- NiFeTa$_{4}$ [I422, #97]: r²SCAN imaginary dielectric function ε$_{2}$ (interband only) at 0.5 eV 105, imaginary dielectric function ε$_{2}$ (interband only) at 0.75 eV 68, imaginary dielectric function ε$_{2}$ (interband only) at 1 eV 46, imaginary dielectric function ε$_{2}$ (interband only) at 1.25 eV 44, imaginary dielectric function ε$_{2}$ (interband only) at 1.5 eV 34, imaginary dielectric function ε$_{2}$ (interband only) at 2 eV 29
- ZnCoF4 [C2/c]: r2SCAN+U shifted to the HSE06 gap photon energy hν at the 1 per micron onset of direct absorption 6.05 eV, computed optical absorption onset relative to E$_{g}$ 1.12 eV, photon energy hν at the 10 per micron onset of direct absorption 6.85 eV, absorption coefficient at 589 nm from direct transitions 0.00 per μm, ideal solar cell efficiency for a 0.5 μm thick absorber with direct absorption only 0.0 %
- In$_{2}$PtK$_{2}$O$_{6}$ [C2/m, #12]: r²SCAN ΔE$_{f}$ -1.56 eV/atom
- Sn$_{3}$AuPd$_{4}$Ba$_{2}$ [P$\bar{4}$m2, #115]: r²SCAN density of states at the Fermi level 0.55 per eV per atom
- Sr$_{2}$OsO$_{6}$H [P1, #1]: r²SCAN net magnetic moment μ 0.00 μB per atom
- Cs2SnSeS2 [C2/m]: r2SCAN+rVV10 centre of gravity of the occupied Se 4p states with respect to the top of the valence band -0.77 eV, electron occupation of the 3p subshell per sulfur atom 4.9, centre of gravity of the occupied S 3p states with respect to the top of the valence band -1.52 eV
- Ti2NbP2 [P4/mbm]: r²SCAN optical absorption per unit volume of a small spherical particle in water between 400 and 700 nm 16 μm²/μm³, optical absorption per unit volume of a small spherical particle in water between 700 and 1350 nm 4.9 μm²/μm³
- PdIr$_{2}$ScB [P4/mmm, #123]: r²SCAN electron occupation of the 3d subshell per scandium atom 1.7, band center ε_3d − E$_{F}$ of occupied Sc states -3.05 eV, electron occupation of the 5d subshell per iridium atom 8.0, band center ε_5d − E$_{F}$ of occupied Ir states -3.20 eV, electron occupation of the 4d subshell per palladium atom 9.2, band center ε_4d − E$_{F}$ of occupied Pd states -3.94 eV
- Fe$_{2}$Eu$_{2}$LiN$_{3}$ [C2/c, #15]: r²SCAN electron occupation of the 5d subshell per europium atom 1.3, band center ε_5d − E$_{F}$ of occupied Eu states -3.44 eV, electron occupation of the 4f subshell per europium atom 6.8, band center ε_4f − E$_{F}$ of occupied Eu states -0.39 eV, electron occupation of the 3d subshell per iron atom 6.4, band center ε_3d − E$_{F}$ of occupied Fe states -3.56 eV
- Ba2YSnO6 [Fm-3m]: r²SCAN average spin moment m$_{s}$ per O site including the moments it induces 0.17 μ_B
- RhNiAg$_{2}$F$_{8}$ [P2/m, #10]: r2SCAN+U electron occupation of the 2p subshell per fluorine atom 5.6, band center ε_2p − E$_{F}$ of occupied F states -4.57 eV
- ZnLa$_{2}$Ge$_{6}$ [Cmce, #64]: r²SCAN electron occupation of the 5d subshell per lanthanum atom 2.2, band center ε_5d − E$_{F}$ of occupied La states -2.83 eV, electron occupation of the 4f subshell per lanthanum atom 0.2, band center ε_4f − E$_{F}$ of occupied La states -1.79 eV, electron occupation of the 3d subshell per zinc atom 9.9, band center ε_3d − E$_{F}$ of occupied Zn states -7.89 eV